| compound | symmetry | case | functional | HSE06 starting-point band gap for G0W0 [eV] |
|---|---|---|---|---|
| Li2MgIn2VO6 | No. 12 | start: HSE06 | DFT (HSE06) | 1.39 |
| Cd3Ni2SnO7 | R-3m | start: HSE06 | DFT (HSE06) | 1.69 |